R-Nb2O5, +1% uniaxial deformation along [010]; r2SCAN meta-GGA; lowest ω_opt(Γ) (< 0 if imaginary): 126.7 cm⁻¹; ε∞ (isotropic average): 4.725; isotropically averaged refractive index n(λ → ∞): 2.174; vs expt.: unstrained Nb2O5 (B, C2/c): refractive index 2.64 (at 632.8 nm)